Computed values

Crystal & Symmetry & Method & Result \\
\hline
K2RuTe3O12 & R-3m & r²SCAN & conduction-band effective mass 5.10 m_0 \\
MgZnGeO4 & P4122 & r²SCAN & bulk modulus divided by modulus of rigidity 2.04; longitudinal sound velocity 7.51 km s⁻¹; transverse sound velocity 4.09 km s⁻¹; Debye velocity 4.56 km s⁻¹; Debye temperature θD 625 K; lower limit of lattice thermal conductivity 1.9 W/(m·K) \\
Ca3SbP & R3c & HSE & computed VBM–CBM gap 2.00 eV \\
SrPdAl3 & Pnma & r²SCAN & spectral width of the hyperbolic regime 0.00 eV; mean imaginary part of the interband dielectric function from 800 to 2500 nm 38 \\